Simulation summary

SevenNet-0 (machine-learned potential) gives FeIrPtGa in F-43m (remark: without LO-TO splitting) a top zone-centre optical mode of 187 cm⁻¹.
DFT (PBEsol) gives In5Ga2N7 in R3m (remark: without LO-TO splitting) a top zone-centre optical mode of 659 cm⁻¹.
PET-MAD-S 1.6 (machine-learned potential) predicts that ScRhIn5 in P4/mmm (remark: without LO-TO splitting) has a top zone-centre optical mode of 192 cm⁻¹.
DFT (PBEsol) gives ordered InGaS2.5Se0.5 in C2 (remark: without LO-TO splitting) a top zone-centre optical mode of 342 cm⁻¹.
DFT (PBEsol) gives KAlO2 in Pbca (+1.6% biaxial strain in the (001) plane, other dimensions held) (remark: without LO-TO splitting) a top zone-centre optical mode of 881 cm⁻¹.
SevenNet-0 (machine-learned potential) gives Ag8CuIn3 in P3m1 (remark: without LO-TO splitting) a top zone-centre optical mode of 186 cm⁻¹.
PET-OMat-S (machine-learned potential) gives InGa3NAs3 in P3m1 (remark: without LO-TO splitting) a top zone-centre optical mode of 490 cm⁻¹.
BEEF-vdW gives ScNiLiAl in F-43m (remark: without LO-TO splitting) a top zone-centre optical mode of 473 cm⁻¹.